{"compound": "Pb3S2Se", "space_group": "P-3m1, #164", "method": "LAK", "remark": "doubtful: it includes the strain energy of another functional's geometry", "formation enthalpy [eV per atom]": -0.72}
{"compound": "Zr2Ti4NbN7 (zirconium titanium niobium nitride)", "space_group": "R-3m, #166", "method": "PET-MAD-S 1.6 (machine-learned potential)", "volume [A^3/atom]": 10.5}